DFT results

When Ba2ScO3F in P4/nmm (-1.6% uniaxial strain along [001]) is calculated with r2SCAN+SOC, the energy relative to the unstrained structure is 1.438 meV/atom and the uniaxial stress (tension positive) is -1.764 GPa.
We ran TPSS on Hf4SnC2Se in P-6m2 and found that its V/N is 16.6 A^3/atom.